Computed values

## tetragonal Mg₂SnSiP₄ (space group I4̄, No. 82)
r²SCAN+rVV10 results
energy separation to the next conduction band at the CBM: 0.56 eV
smallest energy separation to the next band among states near the valence band maximum: 0.02 eV
effective hole mass mh* along the direction of smallest mass: 0.66 m₀
largest principal effective mass of holes: 0.81 m₀
energy separation between the VBM and the opposite-spin valence band edge: 0.00 eV
separation ΔE between the top valence band and the next lower band at the hole band edge: 0.08 eV

## triclinic Cs₃K(TeO₃)₂ (space group P1̄, No. 2)
r²SCAN+rVV10 results
energy separation to the next conduction band at the CBM: 0.31 eV
smallest energy separation to the next band among states near the valence band maximum: 0.09 eV
effective hole mass mh* along the direction of smallest mass: 1.95 m₀
energy separation between the VBM and the opposite-spin valence band edge: 0.00 eV
separation ΔE between the top valence band and the next lower band at the hole band edge: 0.24 eV

## monoclinic Na₃Pr₂YO₆ (space group C2/c, No. 15)
r²SCAN+rVV10 results
energy separation to the next conduction band at the CBM: 0.00 eV
smallest energy separation to the next band among states near the valence band maximum: 0.00 eV
effective hole mass mh* along the direction of smallest mass: 5.77 m₀
largest principal effective mass of holes: 17.62 m₀
energy separation between the VBM and the opposite-spin valence band edge: 0.00 eV
separation ΔE between the top valence band and the next lower band at the hole band edge: 0.03 eV

## trigonal Cu₂GaAlO₄ (space group P3̄m1, No. 164)
DFT (r2SCAN) results
energy separation to the next conduction band at the CBM: 2.13 eV
smallest energy separation to the next band among states near the valence band maximum: 0.00 eV
effective hole mass mh* along the direction of smallest mass: 2.36 m₀
largest principal effective mass of holes: 10.44 m₀
energy separation between the VBM and the opposite-spin valence band edge: 0.00 eV
separation ΔE between the top valence band and the next lower band at the hole band edge: 0.00 eV

## monoclinic ZnTi₂O₂(AsO₄)₂ (space group P2₁/c, No. 14)
r²SCAN+rVV10 results
energy separation to the next conduction band at the CBM: 0.25 eV
smallest energy separation to the next band among states near the valence band maximum: 0.00 eV
effective hole mass mh* along the direction of smallest mass: 2.14 m₀
largest principal effective mass of holes: 8.96 m₀
energy separation between the VBM and the opposite-spin valence band edge: 0.00 eV
separation ΔE between the top valence band and the next lower band at the hole band edge: 0.23 eV

## triclinic Tb₆IrI₁₀ (space group P1̄, No. 2)
r²SCAN+rVV10 results
energy separation to the next conduction band at the CBM: 0.91 eV
smallest energy separation to the next band among states near the valence band maximum: 0.01 eV
effective hole mass mh* along the direction of smallest mass: 1.39 m₀
largest principal effective mass of holes: 7.96 m₀
energy separation between the VBM and the opposite-spin valence band edge: 0.05 eV
separation ΔE between the top valence band and the next lower band at the hole band edge: 0.38 eV

## hexagonal NaAgSc₂O₄ (space group P6₃/mmc, No. 194)
r²SCAN+rVV10 results
energy separation to the next conduction band at the CBM: 0.16 eV
smallest energy separation to the next band among states near the valence band maximum: 0.00 eV
effective hole mass mh* along the direction of smallest mass: 1.92 m₀
largest principal effective mass of holes: 46.14 m₀
energy separation between the VBM and the opposite-spin valence band edge: 0.00 eV
separation ΔE between the top valence band and the next lower band at the hole band edge: 0.00 eV

## pyrochlore Ho₂Sn₂O₇
r²SCAN+rVV10 results
energy separation to the next conduction band at the CBM: 1.82 eV
smallest energy separation to the next band among states near the valence band maximum: 0.00 eV
effective hole mass mh* along the direction of smallest mass: 1.82 m₀
largest principal effective mass of holes: 1.82 m₀
energy separation between the VBM and the opposite-spin valence band edge: 0.00 eV
separation ΔE between the top valence band and the next lower band at the hole band edge: 0.00 eV